| compound | space group | system | method | result |
|---|---|---|---|---|
| bcc Fe | Im-3m | (111) surface, 8.9 Å film | DFT (PBEsol) | mean NN distance 2.342 Å; film thickness measured between the outermost atomic centers 7.812 Å |
| tetragonal tungsten digermanide (WGe₂) | I4/mmm | (001) surface, 4.1 Å thick film | DFT (PBE) | mean NN distance 2.676 Å; film thickness measured between the outermost atomic centers 2.658 Å; minimum distance between any two atoms 2.658 Å |
| ZnSnTe3 | R3m | (11-20) surface, 6.3 Å film | DFT (PBEsol) | mean NN distance 2.688 Å; film thickness measured between the outermost atomic centers 4.988 Å; minimum distance between any two atoms 2.471 Å |
| Th2CeO6 | Immm | (001) surface, 11.7 Å film | r2SCAN meta-GGA | mean NN distance 2.306 Å; film thickness measured between the outermost atomic centers 9.639 Å; minimum distance between any two atoms 2.250 Å |
| (112̄0) hexagonal C2 Nb1 Ta1 surface | P6̄m2 | 5.5 Å thick film | DFT (PBEsol) | mean NN distance 2.073 Å; film thickness measured between the outermost atomic centers 4.119 Å; minimum distance between any two atoms 2.029 Å |
| (112̄0) trigonal Cd3 Se2 Te2 Zn1 surface | P3m1 | 8.9 Å thick film | DFT (PBE) | mean NN distance 2.628 Å; film thickness measured between the outermost atomic centers 7.617 Å; minimum distance between any two atoms 2.401 Å |
| monoclinic silicon dioxide (SiO₂) | Cc | (010) surface, 8.7 Å thick film | DFT (PBEsol) | mean NN distance 1.579 Å; film thickness measured between the outermost atomic centers 7.284 Å; minimum distance between any two atoms 1.538 Å |
| (101̄0) Ni3Sn-type Mg₃Cd surface | - | 10.9 Å thick film | DFT (PBE) | mean NN distance 3.076 Å; film thickness measured between the outermost atomic centers 8.886 Å; minimum distance between any two atoms 3.073 Å |
| (110) chalcopyrite copper gallium selenide surface | - | 4.0 Å thick film | DFT (PBE) | mean NN distance 2.366 Å; film thickness measured between the outermost atomic centers 2.831 Å; minimum distance between any two atoms 2.347 Å |
| alpha-germanium monoselenide | Pnma | 2D sheet, thickness of 2 layers | rev-vdW-DF2 | mean NN distance 2.557 Å; distance between the outermost atomic planes 8.144 Å; avg. interlayer spacing 5.554 Å |
| (101̄0) layered hexagonal aluminum nitride surface | - | 8.6 Å thick film | DFT (PBE) | mean NN distance 1.896 Å; film thickness measured between the outermost atomic centers 6.771 Å; minimum distance between any two atoms 1.875 Å |
| (110) rock-salt calcium telluride surface | Fm3̄m | 11.1 Å thick film | DFT (PBEsol) | mean NN distance 3.089 Å; film thickness measured between the outermost atomic centers 9.068 Å; minimum distance between any two atoms 3.023 Å |